First-principles data

Li₈HfO₆ (space group R3̄); GGA-PBEsol; hole conductivity effective mass (directional harmonic mean) 1.270 m₀
BaAl₂TiO₆ (space group R32); rigid-ion Morse (force field) (remark: without LO-TO splitting); highest phonon wavenumber at q = 0 (without LO–TO splitting) 847 cm-1